First-principles data

Within PBE0-D3(BJ)/SMD//B3LYP-D4, the reaction in which HF cleaves the Ta–N bond of TaO(OH)₂-NHTaO(OH)₂, a model fragment of an oxidised tantalum nitride surface, in an aqueous medium (extra explicit waters: 3, etchant: 1 M, path: new group binds to the metal first) (remark: this method missed its lab check; includes the metal's uptake of water; the metal may hold too few waters; forms with a further bridge, which can be much lower, were left out) is found to have a relative Gibbs energy of the pre-reactive complex (25 °C, separated reactants as zero) of -84.9 kJ mol⁻¹, a ΔG‡(TS1) vs. separated reactants (Ta–F formation + H transfer, 25 °C) of -71.6 kJ mol⁻¹, a relative Gibbs energy ΔG of the intermediate (bond uncleaved, incoming non-water group bound to the metal, 25 °C, separated reactants as zero) of -126.7 kJ mol⁻¹ and a ΔG(TS2, Ta–N cleavage + H transfer) vs. separated reactants at 25 °C of -80.6 kJ mol⁻¹.

Within r2SCAN-D4/SMD//B3LYP-D4, H₃PO₄-promoted Si–N hydrolysis of the silicon nitride model cluster Si(OH)₃-NHSi(NH₂)₃ in water (3 extra explicit H2O, [etchant] = 1 M, associative pathway) (remark: this method missed its lab check) is found to have a relative Gibbs energy of the pre-reactive complex (25 °C, separated reactants as zero) of -32.6 kJ mol⁻¹, a free energy of the Si–O bond-forming transition state TS1 relative to the isolated reactants at 25 °C of 21.8 kJ mol⁻¹, a relative Gibbs energy of intermediate 1 (adduct, 25 °C, separated reactants = 0) of 16.8 kJ mol⁻¹, a relative Gibbs energy of the adduct INT2 (25 °C, separated reactants as zero) of 26.5 kJ mol⁻¹, a G(TS3, H transfer) − G(isolated reactants) at 25 °C of 27.5 kJ mol⁻¹ and a relative Gibbs energy of intermediate 3 (adduct, 25 °C, separated reactants = 0) of 9.1 kJ mol⁻¹.